Calculated properties

r²SCAN+rVV10 predicts that a slab model of the orthorhombic Pca21 ZrO₂ (001) surface (free-standing, 6 cation layers) (polar along c, both faces bare and identified by their as-cleaved polarity) (remark: not checked against measurements; the film left that phase as it relaxed, and what it became depends on the search) has an average M–O_4c bond length on the positive polar face of 2.25 Å and an average net atomic charge (Bader) of oxygen with 4 cation neighbors at the polarization's positive face of -1.38 e.
rev-vdW-DF2//r²SCAN+rVV10 gives the reaction O-H* + B(OMe)3 → O-B(OMe)2* + MeOH (first ligand exchange) on α-cristobalite SiO2(101) with 4.9 single silanols per nm² (1.63 nm² cell) (remark: not checked against measurements) a reactant Ead (negative for exothermic adsorption) of -0.84 eV, a reaction energy from separated reactants to separated products of -0.36 eV, an energy change on going from infinitely separated reactants to surface-bound products, before any desorb of -0.72 eV and a desorption energy E_des of the gaseous product of 0.35 eV.
HSE06 (relaxed in HSE06) gives interstitial O in amorphous In-Ga-Zn oxide (In:Ga:Zn = 4:2:3) (mean over sites) (remark: a learned potential made the glass; not checked against measurements; it may sooner change its charge at most sites; a lower hop is often missed) a lowest single-hop barrier (charge 0, the O-O bond passes to another pair of O) of 1.37 eV.
PW6B95-D3(BJ)//ωB97X-D3(BJ) predicts that the ligand redistribution SiH₂ClCH₃(g) + SiH₄(g) → SiH₃Cl(g) + SiH₃CH₃(g) (remark: not checked against measurements) has a ΔH_rxn at 298 K of 11.2 kJ mol⁻¹.
r²SCAN on HSE06 geometries gives the zinc-carbon pair (ZnAl–CO) in α-aluminum(III) oxide (space group R3̄c, #167) (charge -1, spin 1, about C1 symmetry, nucleus: C with 3 Al at 1.91 to 2.07 Å and 1 Zn at 2.14 Å, part of the defect and with the most spin) (remark: in a test radical the isotropic part was over 25% off the all-electron value) a ¹³C isotropic hyperfine parameter a_iso of 75.6 MHz and a dipolar part of the ¹³C hyperfine interaction, (A∥ − A_iso)/2 of -34.3 MHz.
rev-vdW-DF2//r²SCAN+rVV10 predicts that the reaction 1/2 F2(g) → F(surface) on Ag(100) slab, initially bare, with F surface coverage of 9.0 atoms per square nanometre (periodic surface cell, 1.33 nm² in area) (remark: r2SCAN+rVV10 missed its lab check) has an avg. reaction energy, zero to current coverage of -2.44 eV and a mean energy change of the reaction on going from 6.0 nm⁻² to this coverage of -2.13 eV.
rev-vdW-DF2 gives the band of the S-H stretch of weakly hydrogen-bonded SH2 bonded to Zn (the 4th highest in wavenumber of 4 such; one mode per cell) on cubic (zinc-blende) ZnS(110) with H₂S adsorbed two-thirds molecularly and one-third dissociatively as SH and H, at one molecule per surface Zn site (computational cell 1.2 nm² in area) (remark: not checked against measurements) an infrared intensity I⊥ (per cell, field perpendicular to the surface plane) of 13 km/mol.
r²SCAN+rVV10 predicts that the band of the rock of CH3 bonded to C (mixed with the wag of CH2 bonded to C and three Mo; C-C stretch of CH3 bonded to C; the higher in wavenumber of 2 such; one mode per cell) at the reacting site before the step Et* + H* → C2H6 (earlier: C2H6 dissociates at a bond to H) on bare Mo(110) (1.1 nm² cell) has a contrib. of named motion to band of 51 %.
DD-r²SCAN gives the oxygen-scandium pair (Oᵢ–Sc_Si) in 4H-carborundum (charge-state-specific ground-state geometry) (remark: not checked against measurements) a charge-state -1 relaxation volume, Fermi level pinned to the valence band edge of 19.1 Å3, a relaxation volume ΔV_rel of the -1 charge state, Fermi energy at the conduction band edge of 18.7 Å3, a gradient of formation energy against tensile biaxial strain, (001) plane, charge -1, p-type limit (EF at VBM) of -665 meV/%, a strain sensitivity of the defect formation energy under [100] uniaxial tensile stress, signed minimum over orientations (q = -1, Fermi level at VBM) of -329 meV/% and a formation energy change per unit tensile strain under [100] uniaxial stress, highest value over orientations, q = -1, EF at the valence band maximum of -138 meV/%.
transition-state theory on HSE06-D3(BJ) on r²SCAN+rVV10 geometries predicts that single O atom on free-standing 1L h-BN with a 21.8° 5–7 tilt grain boundary and B–B bonds (inequivalent top and bottom sides of the relaxed defect, top assigned to one of them by convention) (remark: not checked against measurements; bonds of the sheet break open; only between two bound sites, not for getting free; leaving the opening costs more; rough, by a factor of ten or more; no tunnelling) has a log10(k / s⁻¹) for passage through the sheet from the landing site on approach from above, 25 °C of -24.7 and a log10(k / s⁻¹) for passage through the sheet from the landing site on approach from above, 400 °C of -3.7.
HSE06 ΔSCF on r²SCAN+rVV10 geometries gives a C atom (in C4H13N2Si; bonded to 3 H and N; one of 4 alike) of the adsorbed product of the step O-H* + SiH(NMe2)3 → O-SiH(NMe2)2* + HNMe2 on hydroxylated bixbyite In2O3(111), with 3.4 bridging OH per nm² (coverage 0.56 per nm²) (remark: its lab check passed, but had no case like this; the product may have lower forms) a C 1s BE (vs. E_vac of the adsorbate-free surface, one-point calibration to experiment) of 290.17 eV.
r²SCAN+rVV10 gives the band of the Hf-O stretch of OH bonded to Hf (mixed with the torsion of OH bonded to Hf; one mode per cell) at the reacting site before the step O-H* + SiMe2(NMe2)2 → O-SiMe2(NMe2)* + HNMe2 on hydroxylated m-HfO₂(1̄11) with 2.3 terminal and 2.3 bridging OH groups per nm² (computational cell 1.3 nm² in area) a contrib. of named motion to band of 75 %.
HSE06 predicts that Si on Ga's site with added H near the interface of Si3N4 on the polar faces of GaN (5.9 Å into the GaN from interface 1, the Ga face, (0001), of GaN against Si3N4) (remark: one site in one model; the passivant doesn't stay bonded at the defect; not checked against measurements) has a binding energy of H relative to an interstitial H 4.9 Å into the GaN, EF at the VBM of GaN (positive = bound) of -0.93 eV and a H binding energy, interstitial reference 4.9 Å into the GaN (positive = bound), EF at the GaN midgap of -0.93 eV.
r²SCAN ΔSCF predicts that Se on P's site next to a vacancy of In in zinc-blende InP (space group F-43m) (charge -2, atom: Se with 3 In at 2.65 Å, part of the defect) (remark: such values missed their lab check, which had only other elements; one k-point can split like atoms by about 0.3 eV) has a Se 3d XPS chemical shift vs. Se on the P site (q = +1) of -1.18 eV, a Se 3d initial-state CLS vs. Se_P (q = +1) of -1.19 eV and a core-hole screening contribution to the Se 3d binding-energy shift with respect to substitutional Se_P with charge +1 of 0.01 eV.
HSE06 predicts that vanadium on Mo's site beside O on Te's site in free-standing monolayer 2H-MoTe2 has a charge state with the lowest formation energy at midgap EF of -1 e, a highest stable charge state of 0.00 e and a lowest thermodynamically stable charge state of -1 e.
r2SCAN gives a Si dangling bond (backed by three Si, a centre of the Pb family) with added Cl near the interface of Si(001)/Si₂N₂O interface (0.9 Å from interface 1 on the Si side) (remark: one site in one model; shallow levels aren't counted; a lower structure may be missing) a thermodynamically stable charge state across the entire band gap of Si of 0.00 e.
harmonic transition-state theory on r²SCAN+rVV10//rev-vdW-DF2 gives the reaction H2* → 2 H* on Ru(10-15) precovered with 1.2 cymene per nm² (1.69 nm² cell, cymene: p-cymene) (remark: the same calculation in rev-vdW-DF2 missed its lab check on clean surfaces' barriers; an adsorbed state may be short-lived; it may split as it lands) a log10 of the rate constant of the forward reaction in s⁻¹ at 200 °C of 13.0, a log10 of the rate constant of the forward reaction in s⁻¹ at 300 °C of 13.1 and a log10 of the rate constant of the forward reaction in s⁻¹ at 400 °C of 13.1.
r2SCAN gives an H atom (neighbours Ga at 1.53 Å (which has 3 O); nearest O at 2.14 and 2.80 Å) at an O vacancy with one H 3.1 Å away (charge -1; as H on metal; the missing O was bonded to 1 Ga and 2 Zn; the metals nearest to the vacant site are Zn at 1.6 Å, Ga at 1.6 Å, Zn at 2.2 Å, Zn at 2.6 Å and In at 3.3 Å) in amorphous multicomponent oxide with In, Ga and Zn cations in a mole ratio of 2:1:1 (remark: such values missed their lab check, which had only other elements; a learned potential made the glass; the structure isn't a minimum in HSE06; it may ionize in a larger cell; metals trap two of the electrons, and in HSE06 such forms are almost never as stable as charge +1) an electric quadrupole coupling constant C_Q of the ²H nucleus of 0.080 MHz and an electric-field-gradient (EFG) asymmetry η of 0.11.
ωB97M-V//ωB97X-D3(BJ) gives the reactant complex of the gas-phase abstraction Rh(C2H4)2(acac) + NH2 → Rh(CH3C(O)CHC(CH2)O)(C2H4)2 + NH3 (doublet; acac: acetylacetonate) (remark: not checked against measurements) a relative enthalpy at 298 K (vs. separated reactants) of -47.0 kJ mol⁻¹.
PBEsol on r²SCAN+rVV10 geometries gives a slab of Pca2_1 Hf₀.₅Zr₀.₅O₂(111) in contact on both sides with the (111) surface of short-circuited rhodium electrodes (6 cation planes thick, ordered alloy, fcc Rh strained to fit the film, abrupt single-domain model, polarization counted from cubic fluorite, with 1/2 F added for each outermost cation at its top interface, at the bottom electrode) (remark: the same calculation in r2SCAN+rVV10 missed its lab check; rough, as the potential in the film isn't linear; includes any change in the interface's bonding) a switching-induced shift of the electron injection barrier (P away from minus toward the electrode) of 0.03 eV.
TASK on r²SCAN geometries predicts that 4H-SiC (P63mc) with Ti on 1.56% of the C sites (7.6×10²⁰ cm⁻³) (periodic array of neutral dopants, site beside 4 Si (quasi-cubic), at the undoped r2SCAN lattice, site symmetry m, no spin-orbit coupling) (remark: not checked against measurements) has a ΔE of the lowest split CBM level (doped minus undoped) of -0.049 eV, a spectral weight of the lowest level of the split conduction band edge of 52 %, a change in energy on doping of the second-lowest level arising from the conduction band edge splitting of 0.081 eV, a spectral weight of the second-lowest level formed by splitting of the conduction band edge Ec of 8 %, an energy shift due to doping of the third-lowest-lying level of the split conduction band bottom of 0.377 eV and a spectral weight of the third-lowest component of the split conduction band edge of 19 %.
HSE06 predicts that a nitrogen atom occupying a selenium lattice site (NSe) in rhombohedral dibismuth triselenide (space group R3̄m, #166) (6c Wyckoff site, 3 Bi neighbors, mean distance 2.85 Å) (remark: spin-orbit coupling matters here, and is left out; a charge may not be stable; an unsure finite-size correction; this method missed its lab check) has a transition level ε(−/5+) measured from the VBM of 0.07 eV and a transition level ε(−/5+) measured down from the CBM of 0.77 eV.
r²SCAN ΔSCF on HSE06 geometries gives a Ge atom (bonded to 2 Ge at 2.46 Å and 1 Si at 2.46 Å; 2.0 Å from the defect's centre; 6.5 Å into the Si0.5Ge0.5 from the interface) at a Ge vacancy (charge -1; spin moment 1 μB; 7.8 Å into the Si0.5Ge0.5 from the interface) in a stack of Si₀.₅Ge₀.₅ grown pseudomorphically on Si(001) (remark: atoms' shifts narrowly missed their lab check; one small model of the interface; the mean of any spin-split line) a Ge 2p binding energy minus its average over interior sites of the Si₀.₅Ge₀.₅ without the defect of -0.77 eV.
CCSD(T)//ωB97X-D3(BJ) predicts that the gas-phase ion-pair formation e⁻ + P(CF3)2 → P(CF3)⁺ (rearranged) + CF3⁻ + e⁻ (remark: not checked against measurements) has a reaction threshold energy from thermochemistry at 0 K of 9.28 eV.